Computed values

SC16 GaAs
functional: r2SCAN+rVV10
magnetization M: 0.00 μB/atom

LaMgZnNbN4 in I-4
functional: DFT (r2SCAN)
magnetization M: 0.00 μB/atom

ZrFe4Zn in F-43m
functional: DFT (r2SCAN)
magnetization M: 1.39 μB/atom

CuSn2SbTe3Se in R3m
functional: DFT (r2SCAN)
magnetization M: 0.00 μB/atom

LaCuOS in P4/nmm
functional: DFT (r2SCAN)
magnetization M: 0.00 μB/atom

pyrite-type ZnS2
functional: DFT (r2SCAN)
magnetization M: 0.00 μB/atom

GaSi2 in R-3m
functional: DFT (r2SCAN)
magnetization M: 0.00 μB/atom

Ca3ReN3 in P6_3/m
functional: DFT (r2SCAN)
remark: the magnetic order is undecided
magnetization M: 0.29 μB/atom

AlAs in Pbam
functional: r2SCAN+rVV10
magnetization M: 0.00 μB/atom

MnFeNi6 in P-6m2
functional: DFT (r2SCAN)
magnetization M: 1.36 μB/atom

Zr6Ta2O17 in Ima2
functional: DFT (r2SCAN)
magnetization M: 0.00 μB/atom

CdGe6Te7 in Cm
functional: r2SCAN+rVV10
magnetization M: 0.00 μB/atom

Cd2OSe in I-42d
functional: DFT (r2SCAN)
magnetization M: 0.00 μB/atom

NaCa3Mn4Sn4 in P4mm
functional: DFT (r2SCAN)
magnetization M: 0.00 μB/atom

CuAsTe in Pnma
functional: DFT (r2SCAN)
magnetization M: 0.00 μB/atom

TiWB4 in Immm
functional: DFT (r2SCAN)
magnetization M: 0.00 μB/atom

Hf2Te3 in P6_3/mmc
functional: rev-vdW-DF2
magnetization M: 0.00 μB/atom

LiMgAlO3 in Imm2
functional: DFT (r2SCAN)
magnetization M: 0.00 μB/atom

HfZr2TiPt4 in Pmm2
functional: DFT (r2SCAN)
magnetization M: 0.00 μB/atom

Cs3In6Sb2As4 in Immm
functional: r2SCAN+rVV10
magnetization M: 0.00 μB/atom

MgAlNOF6 in Ima2
functional: r2SCAN+rVV10
magnetization M: 0.00 μB/atom

NaTlCl2 in R-3m
functional: r2SCAN+rVV10
magnetization M: 0.00 μB/atom

Ba3Co2F12 in Pn-3m
functional: r2SCAN+rVV10
magnetization M: 0.00 μB/atom

Na6Li16CaP8 in Fm-3m
functional: r2SCAN+rVV10
magnetization M: 0.00 μB/atom